First-principles data

| Compound | Symmetry | Functional | Remark | net magnetic moment μ [μ_B/atom] |
|---|---|---|---|---|
| InCsO2 | P63/mmc | r2SCAN | - | 0.00 |
| PrAg2Ge2 | I4/mmm | r2SCAN | 4f moments left out | 0.00 |
| InPd4 | I4/m | r2SCAN | - | 0.00 |
| rhabdophane-type NdPO4 | - | r2SCAN | 4f moments left out | 0.00 |
| Pd4Nd8Ba3NaO20 | I4 | r2SCAN | 4f moments left out; the magnetic order is undecided | 0.03 |
| Zn2CuRh | P4/mmm | LDA | - | 0.00 |
| PbCuAc | P63/mmc | r2SCAN | - | 0.00 |
| TiZr2HgS6 | R-3m | r2SCAN | - | 0.00 |
| Ac2BrF5 | P-3 | r2SCAN | - | 0.00 |
| ZrSi2PoO8 | I-4m2 | r2SCAN | - | 0.00 |
| UW2Si2C | P4/mmm | r2SCAN | the magnetic order is undecided | 0.37 |
| SnTi2Ba3O9 | P-3m1 | r2SCAN+rVV10 | - | 0.00 |
| GdPdAl | P-62m | r2SCAN | - | 2.46 |
| Ti4N5 | C2/m | r2SCAN | - | 0.00 |
| CdCaN | P4/nmm | r2SCAN+rVV10 | the magnetic order is undecided | 0.04 |
| Pt2Au | Fd-3m | PBE | - | 0.00 |
| Ag2Yb3Te4 | F-43m | r2SCAN+rVV10 | - | 0.00 |
| MoPt | Pmma | r2SCAN+rVV10 | - | 0.00 |
| Ni2LaSrN2 | P-4m2 | r2SCAN | - | 0.17 |
| La5BaSb3 | I4/mmm | PBE | - | 0.00 |
| Ni2Lu2I | P63/mmc | r2SCAN | - | 0.00 |
| Zr5Sn13O36 | P-1 | r2SCAN | - | 0.00 |
| Pb2SeCl2 | P-3m1 | r2SCAN+rVV10 | - | 0.00 |
| Rb3TaS4 | P-421c | r2SCAN+rVV10 | - | 0.00 |
| rammelsbergite (NiAs2) | - | r2SCAN+rVV10 | - | 0.00 |
| AuPdZr | Cmcm | r2SCAN | - | 0.00 |
| YCuTe2 | R-3m | r2SCAN | - | 0.00 |
| Sn2Cu5S7 | C2 | r2SCAN | - | 0.00 |
| Ca2BaKSb2F | Cmcm | r2SCAN | - | 0.00 |
| Pd2YGe2 | I4/mmm | r2SCAN | - | 0.00 |
| Pt2BaRaP2 | P21 | r2SCAN | - | 0.00 |
| HfCuSi | Pnma | r2SCAN | - | 0.00 |